Computed values

According to PBEsol+DMFT, NiAu₄ [I4/m] has a calculated band gap of 0.00 eV. At the vdW-DF-cx level, boron tribromide (BBr₃) [P6₃/m] (at 3 GPa) shows a lowest optical phonon at the zone centre (negative if imaginary) of 56.21 cm⁻¹. According to HSE06+D3, HHgCl₃ [P1̄] has a calculated smallest direct gap of 4.722 eV. According to r2SCAN, MnCo₄Pd [P2/m] has a lowest optical phonon at the zone centre (negative if imaginary) of 64.38 cm⁻¹. At the HSE12s level, Sr2BeP2 [Cmc21] (remark: doubtful) shows a calculated smallest direct gap of 1.256 eV. At the PBEsol level, Fe6AlGaSi4 [I4/mmm] (-1.5% uniaxial strain along [001]) shows a density of states within about 0.4 eV of the Fermi level of 0.626 states/eV per atom, an energy relative to the unstrained cell of 2.300 meV/atom and a uniaxial stress, positive in tension of -4.824 GPa. According to r2SCAN, GaAl2Sb3 [Immm] has a volume of 23.1 Å³ per atom. At the PBEsol level, Li₂Ga₂S₂TeSe [C2] shows a hole mass (harmonic mean over directions) of 0.501 m_e, a shear modulus (Hill average) of 18.55 GPa, a Young's modulus (Hill average) of 48.03 GPa, a highest zone-centre vibration of the computed cell of 357.9 cm⁻¹, an energy of mixing from LiGaSTe and LiGaSSe in the I212121 structure of 2.557 meV/atom and a Poisson's ratio (Hill average) of 0.295. According to HSE06, Cd₆HgS₆Se [R3m] has a calculated band gap of 1.31 eV. At the PBEsol level, HfCu4Ga [F-43m] shows a density of states within about 0.2 eV of the Fermi level of 0.568 states/eV per atom, a shear modulus (Hill average) of 23.15 GPa, a Young's modulus (Hill average) of 66.09 GPa, an elastic constant C11 of 155.4 GPa, an elastic constant C12 of 151.0 GPa and an elastic constant C44 of 66.83 GPa. According to LDA, AgIn2 [P63/mmc] has a density of states within about 0.2 eV of the Fermi level of 0.343 states/eV per atom. According to LDA, CSi₇ [Pmm2] has a volume of 16.8 Å³ per atom.